DFT-PBEsol predicts that the (010) surface of HgZn4SeTe4 (Cm) (8.6 Å film) has a specific surface energy of 0.28 J m-2.
mBEEF gives a (100)-oriented film of Ca1 Co2 P2 (thickness: approx. 8 Å, indexing: ordered cell) a density of states N(E) averaged over approximately EF ± 0.2 eV of 0.753 states/eV per atom.
DFT-r2SCAN predicts that Al2 As3 B1 (Imm2, no. 44) has a ΔEf of -0.32 eV per atom.
DFT-HSE06 gives a neutral Fe-site vacancy (VFe) (13-fold site) in B1 Fe6 Si2 (P31m, no. 157) (27-atom simulation cell, with respect to the elemental phases) (remark: doubtful: it includes the strain energy of another functional's geometry) a formation enthalpy of 1.20 eV.
DFT-HSE06 predicts that the (010) Co3 Fe4 Ni2 Pt1 surface (Amm2, no. 38) (thickness t = 5.4 Å) has a calculated bandgap energy of 0.00 eV.
r²SCAN+SOC predicts that the (10-10) Ba1 Sb1 Tl1 surface (P63mc, no. 186) (thickness t = 12.6 Å) (remark: doubtful: it includes the strain energy of another functional's geometry) has a specific surface energy of 0.67 J m-2.
mBEEF gives W at the Si position (WSi) in Co3 Si1 (P63/mmc, no. 194) (substitution level 1/6) a density of states N(E) averaged over approximately EF ± 0.4 eV of 0.890 states/eV per atom.
DFT-PBEsol predicts that a neutral Y vacancy (next to 4 Se and 2 Te) in Y2TeSe (P4mm) (32-atom cell, from the pure elements) has a formation enthalpy of 1.48 eV.
DFT-PBEsol predicts that Ni6 Sc1 Si6 (P6/mmm, no. 191) has a ΔEf of -0.67 eV per atom.
optPBE-vdW predicts that the (100) Pd8 Sb1 Te2 surface (C2/m, no. 12) (thickness t = 14.2 Å) has a density of states N(E) averaged over approximately EF ± 0.2 eV of 0.454 states/eV per atom.
HSEsol predicts that the (100) surface of Zr4NiGe (I422) (6.5 Å film) has a calculated bandgap energy of 0.00 eV.
mBEEF predicts that Cl5 F1 Tc1 Tl2 (I4mm, no. 107) (remark: doubtful: the average over energy may be far from the value at the Fermi level itself, and can even change the other way) has a density of states N(E) averaged over approximately EF ± 0.4 eV of 0.830 states/eV per atom.
rVV10 gives Ti at the Sb position (TiSb) in Sb2 Sn1 Te4 (R-3m, no. 166) (substitution level 1/8) a net spin magnetic moment per cell of 0.997 μ_B and a maximum local spin moment of 0.860 μ_B.
DFT-HSE06 predicts that M-type lutetium tantalate has a calculated widest gap in the density of states around EF of 5.648 eV and a calculated HOMO-LUMO energy gap ΔEHL of 5.648 eV.
DFT-r2SCAN gives ordered GaAs0.625Sb0.375 (P-4, no. 81) a calculated widest gap in the density of states around EF of 0.590 eV and a calculated HOMO-LUMO energy gap ΔEHL of 0.590 eV.
DFT-HSE06 predicts that ZrPd2Si2 (I4/mmm) has a density of states N(E) averaged over approximately EF ± 0.4 eV of 0.392 states/eV per atom.
DFT (LDA) gives the (001) Se1 Te1 surface (P212121, no. 19) (thickness t = 5.6 Å) (remark: doubtful: it includes the strain energy of another functional's geometry) a specific surface energy of 0.22 J m-2.
DFT-r2SCAN predicts that a neutral Ti-on-Mo antisite in Ti5MoC4Si2 (P3m1) (48-atom cell) has a density of states N(E) averaged over approximately EF ± 0.4 eV of 0.313 states/eV per atom.
sX-LDA predicts that the (11-20) surface of B2PSb (R3m) (3.5 Å film) (remark: doubtful: it includes the strain energy of another functional's geometry) has a specific surface energy of 1.02 J m-2.
PET-OMat-S (machine-learned potential) predicts that CoNi3Cu2 (P-3m1) (remark: without LO-TO splitting) has a maximum zone-center phonon frequency (no LO-TO splitting) of 278 1/cm.
DFT-HSE06 gives a neutral N interstitial defect (N(i)) in Al1 Mo2 Ti3 (P4/mmm, no. 123) (24-atom simulation cell, with respect to the elemental phases) (remark: doubtful: it includes the strain energy of another functional's geometry) a formation enthalpy of -2.29 eV.
DFT-HSE06 predicts that Sn at the C position (SnC) (site 3 of 3) in ordered Ge0.75Si0.25C (Cm, no. 8) (substitution level 1/16) (remark: doubtful: the k-mesh, or the interpolation on it, may be too coarse) has a calculated HOMO-LUMO energy gap ΔEHL of 0.068 eV.
AM05 gives Na2AgCl3 (I4/mmm) a Debye temperature from elastic constants of 232.0 K.
DFT-HSE06 predicts that the (100) ordered Ga0.4Al0.6P surface (C2, no. 5) (thickness t = 12.9 Å) has an IP of 5.52 eV.
DFT-PBEsol predicts that Sn at the Ga position (SnGa) (site 2 of 3) in Ga8 Ru1 Zr2 (P4/mmm, no. 123) (substitution level 1/32) has a substitutional energy of 0.63 eV.
PET-MAD-S 1.6 (machine-learned potential) gives F2 Ni1 S1 Se5 (P1, no. 1) (remark: doubtful: it includes the strain energy of another functional's geometry) an energy relative to the composition-weighted average of NiS6F2 and NiSe6F2 in their P-1 forms of 9.049 meV/atom.
r²SCAN+SOC predicts that Nb8As3P5 (Pmm2) has a density of states N(E) averaged over approximately EF ± 0.4 eV of 0.251 states/eV per atom.
BEEF-vdW gives a (101)-oriented film of Al3 Pt1 Ru2 (parent-cubic {310} orientation, thickness of about 11 Å, with replacement of the outermost aluminum by germanium) a work function of 4.57 eV.
vdW-DF-C09 gives the (100) surface of HgTl4S2 (P-1) (15.5 Å film) an IP of 4.35 eV.
MS2 gives Fe substituting for Ta in M-YTaO4 (C2/c) (1 in 4) (remark: doubtful: it includes the strain energy of another functional's geometry) a substitutional energy of 7.33 eV.
DFT-PBEsol predicts that In1 La2 Li1 Mg3 Pt1 (Cm, no. 8) has a density of states N(E) averaged over approximately EF ± 0.4 eV of 0.649 states/eV per atom.
r²SCAN+rVV10 predicts that MgLaPd2Al (P4/nmm) has a calculated bandgap energy of 0.00 eV.